Simulation summary

crystal & symmetry & system & theory & remark & result \\
\hline
tetragonal Al$_{3}$Ru$_{2}$ & I4/mmm & suspended 1.34 nm diameter [100]-oriented nanowire, wire stoichiometry Al$_{19}$Ru$_{13}$, 32 atoms in the 1D unit cell, temperature 300 K, axial current flow & RPBE on rescaled r2SCAN geometries & not checked against measurements; its moments gain little, and may vanish with more k-points; another spin state competes & ballistic conductance (Fermi level shifted by -0.2 eV) 12.2 G₀; ballistic conductance (Fermi level shifted by -0.1 eV) 12.8 G₀; ballistic conductance (Fermi level shifted by +0.1 eV) 11.5 G₀; ballistic conductance (Fermi level shifted by +0.2 eV) 12.6 G₀ \\
the gas-phase reaction Hf(CH3O)3Cp + SiF(OH)(OSiH3)2 → Hf(OSiF(OSiH3)2)(CH3O)2Cp + CH3OH & - & second reactant: a molecular model of a silanol beside a fluoride; surface modeled: silica & transition-state theory with Eckart tunneling on ωB97M-V//ωB97X-D3(BJ) & not checked against measurements; overstated, as the saddle lies below the reactants & log10 of the reaction probability per collision (100 °C, high-pressure limit) -2.3 \\
initially bare Rh(100), after adsorbing 0.9 Br per nm² & - & 1.15 nm² cell & r2SCAN+rVV10 & its electronic state is in doubt & number of broken back bonds in the cell 0 \\
tungsten-doped Zn$_{2}$SnO$_{4}$ (P$_{4122}$) with W substituting on 6.25% of Sn sites (7.7×10²⁰ cm⁻³) & - & periodic charge-neutral doping, pristine r2SCAN lattice constants, SOC not included & LAK on r2SCAN geometries & not checked against measurements; the mass is rough, as the band is strongly mixed; dopant states pin the Fermi level, so the carrier count is an estimate & band velocity relative to the undoped band's (corrected for the array's band folding, conduction band, at the level that one electron per dopant would reach) 0.92 \\
cubic Nb & Im$\bar{3}$m & cobalt replacing niobium at the pure edge (1/2)⟨111⟩ dislocation, b = 1/2⟨111⟩, ξ ∥ ⟨112⟩, (110) glide plane, defect repeated periodically every 8.0 Å along the line & GGA-PBEsol & the same calculation in r2SCAN missed its lab check in other metals & binding energy to the dislocation (positive if they attract) 0.71 eV \\
the reaction MoCp2Cl2* → MoCp2Cl* + Cl* on Mo(110) precovered with 5.7 CH3 per nm² & - & 1.75 nm² cell & optB88-vdW//rev-vdW-DF2 & the same calculation in rev-vdW-DF2 missed its lab check on clean surfaces' barriers; any barrier to entering the layer is left out & energy of the transition state relative to the gas-phase reactant -0.70 eV \\
short-circuited capacitor of monoclinic P21/c ZrO$_{2}$ (001) between O-terminated RuO$_{2}$(100) electrodes & - & 8 cation planes thick, clamped to the polar phase's lattice, twofold axis a along the polar phase's long axis, rutile RuO2 strained to fit the film, abrupt single-domain model, at the wider of its two interfaces & r2SCAN+rVV10 & not checked against measurements; an electrode reconstructed; the film reconstructed here & areal density of contacts from the film's O to the electrode's Ru 6.3 per nm²; shortest length of contacts from the film's O to the electrode's Ru 1.88 Å; mean length of contacts from the film's O to the electrode's Ru 1.99 Å; areal density of contacts from the film's Zr to the electrode's O 10.0 per nm²; shortest length of contacts from the film's Zr to the electrode's O 2.09 Å; mean length of contacts from the film's Zr to the electrode's O 2.28 Å \\
vapor-phase ligand redistribution InF$_{3}$ + Al(N(CH$_{3}$)$_{2}$)3 → In(N(CH$_{3}$)$_{2}$)F$_{2}$ + Al(N(CH$_{3}$)$_{2}$)2F & - & - & PW6B95-D3(BJ)//ωB97X-D3(BJ) & not checked against measurements & reaction enthalpy at 298 K -74.9 kJ/mol \\
monoclinic HfO2 & P21/c & Al on Hf's site next to S on O's site, charge -1, on the O site with 4 Hf at 2.14 to 2.25 Å, atom: S with 1 Al at 2.24 Å, 3 Hf at 2.48 to 2.54 Å and 5 O at 2.72 to 2.85 Å, part of the defect & r2SCAN meta-GGA & - & Bader charge of S (ground state) -1.23 e \\
fcc-Cu Σ5 (310)/[001] STGB & - & loaded normal to the GB at 0 K, lateral dimensions fixed, 40-site bicrystal, minimum width 3.6 Å, GB spacing 12 Å, 520 eV cutoff, strain relative to the clean bicrystal length, tension positive & RPBE & - & normal stress (at 15.75% strain) 12.7 GPa \\
clean ZrN(100) surface after uptake of 9.5 H atoms/nm² & - & reaction 1/2 H2(g) → H(surface), surface area of 0.84 nm² per cell & r2SCAN+rVV10 & not checked against measurements & mean reaction energy (from zero up to this coverage) -0.15 eV; mean reaction energy (from 7.2 per nm² up to this coverage) -0.22 eV \\
Ge(100)-(2×1) with singly H-capped dimer atoms and 18.8 O/nm² adsorbed & - & reaction H2O(g) → O(surface) + H2(g), surface area of 1.28 nm² per cell & (RPA+rSE)@PBEsol//r2SCAN+rVV10 & r2SCAN+rVV10 missed its lab check on metals; a rebuilt layer, which a real surface needn't reach & mean reaction energy (from zero up to this coverage) -0.46 eV \\
Al(hfac)I2 adsorbed on Al/Cu-terminated η2-CuAl(001) (axes b < c < a) & - & hfac: hexafluoroacetylacetonate & optB88-vdW//rev-vdW-DF2 & the same calculation in rev-vdW-DF2 missed its lab check on binding energies & harmonic free energy of adsorption at 10 Pa (200 °C) -1.72 eV; harmonic free energy of adsorption at 10 Pa (300 °C) -1.41 eV; harmonic free energy of adsorption at 10 Pa (400 °C) -1.10 eV \\
amorphous In-Zn-O with In:Zn = 1:5 & - & O atom (neighbours Zn at 2.00 Å (which has 4 O), Zn at 2.11 Å (4 O), In at 2.15 Å (6 O), In at 2.21 Å (5 O)), defect-free, melt-quenched sample 5, broadened by 1 eV, energy scale aligned to the experimental peak of ZnO & r2SCAN with half a core hole & not checked against measurements; a learned potential made the glass & peak cross-section of the O K-edge absorption (1st of 3 peaks) 0.77 Mb; peak cross-section of the O K-edge absorption (2nd of 3 peaks) 0.75 Mb; peak cross-section of the O K-edge absorption (3rd of 3 peaks) 1.32 Mb \\
bare Ru(0001) & - & C atom (bonded to 3 H and C; one of 4 alike) of intact adsorbed Zr(NEtMe)4, coverage 0.63 per nm² & PBEsol ΔSCF on r2SCAN+rVV10 geometries & not checked against measurements & core-level C 1s binding-energy shift (relative to C bonded to 3 H and C in gaseous Zr(NEtMe)4, after adding the adsorbate-free surface's work function) -0.31 eV \\
a-InGaZnO (In:Ga:Zn = 1:4:1) & - & O atom (of a hydroxyl; neighbours Ga at 1.97 Å (which has 4 O), Ga at 1.97 Å (5 O); H at 0.983 Å; 0.98 Å from the defect) at interstitial H (charge +1; as a hydroxyl; nearest metals Ga at 2.4 Å, Ga at 2.4 Å, Ga at 2.7 Å, In at 3.1 Å and Ga at 3.1 Å) & r2SCAN meta-GGA & such values missed their lab check; a learned potential made the glass & quadrupole coupling C_Q of ¹⁷O 7.61 MHz; field-gradient asymmetry η 0.29 \\
hydroxylated β-Ga2O3(010), with 5.8 terminal OH and 5.8 bridging OH per nm² & - & etch step *Ga + *OH + HI(g) → *Ga-I + H2O(g) (HI turning OH into H2O), 1.37 nm² cell & r2SCAN+rVV10 & not checked against measurements; a better way to the gas may need less & desorption energy of the gaseous product 1.41 eV \\
a 6-layer stack of WSe2 in AbA BcB CaC BcB AbA BcB stacking & - & sites lettered from the bottom, anions in capitals & HSE06 on r2SCAN+rVV10 geometries & not checked against measurements & mean electrostatic potential at layer 2's atoms minus layer 1's (from the bottom) -38.3 mV; mean electrostatic potential at layer 3's atoms minus layer 2's (from the bottom) -45.2 mV; mean electrostatic potential at layer 4's atoms minus layer 3's (from the bottom) 45.2 mV; mean electrostatic potential at layer 5's atoms minus layer 4's (from the bottom) 45.4 mV; mean electrostatic potential at layer 6's atoms minus layer 5's (from the bottom) -52.1 mV \\
a-InGaZnO (In:Ga:Zn = 3:1:2) & - & Zn atom (neighbours O at 1.95, 1.95 and 2.03 Å; H at 1.66 Å; nearest metal Ga at 2.90 Å; 1.66 Å from the defect) at an O vacancy holding two H (charge 0; as two H on metals; the missing O was bonded to 1 In and 2 Zn; nearest metals Zn at 2.0 Å, In at 2.0 Å, Zn at 2.3 Å, In at 3.2 Å and Ga at 3.5 Å) & r2SCAN meta-GGA & not checked against measurements; a learned potential made the glass; with the core hole its sign may differ & initial-state Zn 1s binding-energy shift (relative to its element's mean in the defect-free film) 0.81 eV; initial-state Zn 1s binding-energy shift (relative to the same atom without the defect) 0.80 eV \\
a-InGaZnO (In:Ga:Zn = 2:3:1) & - & Ga atom (bonded to 4 O; 2.83 Å from the defect) at an O vacancy (charge +2; the missing O was bonded to 2 In and 1 Ga; nearest metals In at 1.7 Å, Ga at 2.1 Å, In at 2.5 Å, Ga at 2.8 Å and Zn at 3.0 Å) & r2SCAN meta-GGA & not checked against measurements; a learned potential made the glass; includes a lasting rearrangement of the glass; without the cell's charged background, about 0.2 eV higher per unit of positive charge; with the core hole its sign may differ & initial-state Ga 1s binding-energy shift (relative to its element's mean in the defect-free film) 0.05 eV; initial-state Ga 1s binding-energy shift (relative to the same atom without the defect) 0.11 eV \\
freestanding (001)-oriented ZrO$_{2}$ thin film 6 cation layers thick, cut from the ferroelectric orthorhombic Pca2_1 phase & - & c polar, 53 Å² 1×2 cell, 2 × (OH⁻ on the P+ surface, H⁺ on the P− surface), 2 Y replacing Zr in the outermost cation layer at P+, 1 oxygen vacancy per cell & LDA on r2SCAN+rVV10 geometries & the same calculation in r2SCAN+rVV10 missed its lab check; includes a lasting rearrangement of the host; the doped film is only metastable with the dopants in the middle; includes a rearrangement of a face with the dopants in the middle & segregation energy from the film's middle (negative if favorable) -0.088 eV per Y \\
monoclinic O$_{2}$Zr & P2$_{1}$/c & complex formed by a Ge-on-Zr substitution and a N-on-O substitution, charge +1, at a 3-fold site of O, C1 symmetry, local vibrational mode: the only one, mainly a stretch of O-N & r2SCAN meta-GGA & - & share of the mode's kinetic energy (on the defect's N) 0.53; share of the mode's kinetic energy (on an O 1.49 Å from the defect's N) 0.44 \\
clean (100) surface of TiN & - & C atom (in C5H5; bonded to H and 2 C, and to Ti of the surface; one of 2 alike) of reacted NiCp2 (split into C5H5Ni (on N) and C5H5 (on Ti)), adsorbed at an areal density of 0.86/nm² & RPBE ΔSCF on r2SCAN+rVV10 geometries & its lab check passed, but had no case like this; other products may be lower & core-level C 1s binding energy (from the Fermi level, calibrated to one measured line) 284.04 eV \\
amorphous In-Zn-O with In:Zn = 2:1 & - & O atom (neighbours In at 2.10 Å (which has 5 O), In at 2.12 Å (4 O), Zn at 2.18 Å (4 O), In at 2.27 Å (5 O); 2.89 Å from the defect) at an O vacancy (charge 0; the missing O was bonded to 3 In and 1 Zn; nearest metals In at 1.2 Å, In at 2.2 Å, In at 2.4 Å, Zn at 2.6 Å and In at 3.6 Å) & r2SCAN with a full core hole & such values missed their lab check; a learned potential made the glass; it may ionize in a larger cell & shift of the onset of the O K-edge absorption (relative to the same atom without the defect) 0.01 eV; shift of the centroid of the O K-edge absorption (relative to the same atom without the defect) -0.07 eV \\
interstitial In near the interface of amorphous Al2O3 on amorphous InGaZn4O7 & - & 0.7 Å into the amorphous InGaZn4O7 from interface 2, bonded to 5 O at charge +3, bonded to 5 O at charge +1 & HSE06 hybrid DFT & one site in one model; one charge is only metastable; the glass itself may hold the carrier; includes a wider rearrangement of the stack; the defect moves or rebonds away from this site; not converged with the cell's size; this method missed its lab check & transition level above valence band of amorphous InGaZn4O7 (+3/+2) 3.06 eV; transition level below conduction band of amorphous InGaZn4O7 (+3/+2) -0.59 eV; transition level above valence band of amorphous Al2O3 (+3/+2) 3.19 eV; transition level below conduction band of amorphous Al2O3 (+3/+2) 2.25 eV; transition level above valence band of amorphous InGaZn4O7 (+3/+1) 2.82 eV; transition level below conduction band of amorphous InGaZn4O7 (+3/+1) -0.34 eV \\
(11$\bar{2}$0)-oriented 4H-SiC with an otherwise H-saturated surface & - & reaction SiH2(g) + CH3* → CH2(SiH3)* (insertion in a surface bond) at a surface Si atom, H on an adjacent C atom, 1.07 nm² surface cell & HSE06-D3(BJ)//r2SCAN+rVV10 with a ωB97M-V cluster correction & not checked against measurements & adsorption energy before reaction (negative if bound) -0.41 eV; reaction energy (from the separated reactants to the product) -2.59 eV \\
substrate-free (100) film of beta-Ga$_{2}$O$_{3}$ (C2/m) made up of 6 cationic layers & - & indexed on a 12.2 × 3.0 × 5.8 Å cell, 2×1 cell, bare, doped with 1 Mg for Ga and 1 interstitial H per 35 Å² cell, dopants in the middle layers & one-shot HSE06 on r2SCAN+rVV10 orbitals and geometries & not checked against measurements; the k-mesh can miss a band edge & ionisation energy (face with the higher vacuum level) 8.14 eV; ionisation energy (face with the lower vacuum level) 7.96 eV; electron affinity (face with the higher vacuum level) 4.23 eV; electron affinity (face with the lower vacuum level) 4.05 eV; calculated band gap (counting any surface states) 3.91 eV \\
dissociation of adsorbed RuF5 into adsorbed RuF4 and adsorbed F on the Al-terminated (100) surface of RuAl precovered with 11.2 F per nm² & - & supercell area of 1.07 nm² & RPBE//rev-vdW-DF2 & this method puts whole depositions too far uphill; the surface itself rearranges; the layer rearranges into a higher form than its reference, and a lower one may exist & reaction energy (each species adsorbed separately) -1.05 eV \\
the reaction Zr(CH3O)(MeCp)2(CH3)* → Zr(MeCp)2(CH3)* + CH3O* on Al-terminated D023-ZrAl3(110) & - & - & harmonic transition-state theory on RPBE//rev-vdW-DF2 & the barrier may be too low, as DFT didn't follow the whole path; the reactant is unbound in this method, so this means little & log10 of the forward rate constant in s⁻¹ (200 °C) 4.9; log10 of the forward rate constant in s⁻¹ (300 °C) 6.2; log10 of the forward rate constant in s⁻¹ (400 °C) 7.2 \\
F on O's site in amorphous In-Zn oxide (In:Zn = 1:2) & - & charge +1, as a fluoride ion, with F bonded to In at 2.14 Å, Zn at 2.20 Å, In at 2.30 Å & r2SCAN meta-GGA & a learned potential made the glass & highest harmonic wavenumber of the defect's atoms, with the host held 394 cm-1; Bader charge of that F -0.81 e \\
β-Si$_{3}$N$_{4}$ (0001) surface without adsorbates & - & Si atom (in C6H14NSi; bonded to 2 H and N, and to N of the surface) of reacted SiH3(NiPr2) (split into C6H14NSi (on N and Si), H (on Si) and 2 × H (on N)), adsorbed at an areal density of 0.67/nm² & r2SCAN ΔSCF on r2SCAN+rVV10 geometries & its lab check passed, but had no case like this; the surface is metastable, as it has a lower form; other products may be lower & core-level Si 2p3/2 binding energy (from the vacuum level of the adsorbate-free surface, calibrated to one measured line) 106.49 eV; core-level Si 2p3/2 binding-energy shift (relative to the substrate's own line) -0.32 eV; initial-state part of the Si 2p3/2 shift (relative to the substrate's own line) -0.59 eV; final-state (screening) part of the Si 2p3/2 shift (relative to the substrate's own line) 0.27 eV \\
reaction CuCl* → Cu* + Cl* on Al/Cu-terminated θ-CuAl2(101) & - & - & r2SCAN+rVV10//rev-vdW-DF2 & the same calculation in rev-vdW-DF2 missed its lab check; it probably has a faster way to split & activation barrier from the adsorbed reactant 0.06 eV; energy of the transition state relative to the gas-phase reactant -3.95 eV \\